Formula; Space group; Theory; Average volume per atom [Å^3/atom]
ZnCdAs2S6; C2; PBE+D3(BJ); 21.5